When elemental mercury in P6/mmm, No. 191 (spin polarization neglected) is calculated with r2SCAN+rVV10, the formation energy is 0.0 eV/atom.